Calculated properties

| crystal | space group | case | method | average κ_L at room temperature (MLIP, BTE) [W/m·K] | lattice thermal conductivity along the most conductive direction at room temperature from the Boltzmann transport equation with a machine-learned potential [W/m·K] | κ_L along the lowest-κ direction at room temperature (MLIP, BTE) [W/m·K] | ratio of maximum to minimum directional lattice thermal conductivity at room temperature from the Boltzmann transport equation with a machine learning interatomic potential | Tr(κ_L)/3 of the isotope-pure crystal at room temperature from the phonon Boltzmann equation with an ML interatomic potential [W/m·K] | mean ratio of phonon linewidth to phonon frequency at room temperature from the Boltzmann equation with MLIP force constants [%] |
|---|---|---|---|---|---|---|---|---|---|
| S2Sc2Se | Immm, No. 71 | temperature: 300 | Boltzmann equation in PET-OMAD (on a structure that the potential relaxed and DFT didn't) | 8.70 | 10.70 | 6.00 | 1.77 | 8.90 | 2.0 |
| LiN | R-3m, No. 166 | temperature: 300 | Boltzmann equation in PET-MAD (on a structure that the potential relaxed and DFT didn't) | 2.50 | 2.50 | 2.40 | 1.06 | 2.50 | 8.0 |
| Cu2Se8Sn3Tl2 | C2/m, No. 12 | temperature: 300 | Boltzmann equation in PET-MAD, on a structure that the potential relaxed and DFT didn't | 0.57 | 0.85 | 0.18 | 4.66 | 0.58 | 4.8 |
| As2Ga2Si | Imm2, No. 44 | temperature: 300, grain: 50 | Boltzmann equation in PET-MAD, on a structure that the potential relaxed and DFT didn't | 25.40 | 29.93 | 22.43 | 1.33 | 25.88 | 0.5 |
| Ba2CuNaO4 | P4/mmm, No. 123 | temperature: 300 | Boltzmann equation in PET-MAD (on a structure that the potential relaxed and DFT didn't) | 4.70 | 5.20 | 4.40 | 1.19 | 4.70 | 2.2 |
| CdF6InLi | P-31c, No. 163 | temperature: 300 | Boltzmann equation in PET-MAD, on a structure that the potential relaxed and DFT didn't | 2.41 | 2.91 | 2.16 | 1.35 | 2.42 | 5.4 |
| Na2LiCu3N2 | C2/m | temperature: 300 | Boltzmann equation in PET-MAD, on a structure that the potential relaxed and DFT didn't | 2.19 | 2.83 | 1.64 | 1.72 | 2.22 | 5.1 |
| HoO4Pr3Te2 | P4mm, No. 99 | temperature: 300 | Boltzmann equation in PET-OMat, on a structure that the potential relaxed and DFT didn't | 5.78 | 7.95 | 1.45 | 5.49 | 5.86 | 1.5 |
| NaTlO2 | R-3m | temperature: 300 | Boltzmann equation in PET-MAD (on a structure that the potential relaxed and DFT didn't) | 5.60 | 6.50 | 3.80 | 1.72 | 5.60 | 4.6 |
| As4NaO12Y | P-31m, No. 162 | temperature: 300 | Boltzmann equation in PET-MAD, on a structure that the potential relaxed and DFT didn't | 8.28 | 11.93 | 1.00 | 11.91 | 8.29 | 1.3 |
| K2ThP2 | P-3m1 | temperature: 300 | Boltzmann equation in PET-MAD, on a structure that the potential relaxed and DFT didn't | 3.31 | 4.33 | 1.27 | 3.42 | 3.32 | 1.8 |
| platinum triiodide (PtI3) | C2/c, No. 15 | temperature: 300 | Boltzmann equation in PET-OMAD, on a structure that the potential relaxed and DFT didn't | 0.30 | 0.47 | 0.19 | 2.49 | 0.30 | 5.1 |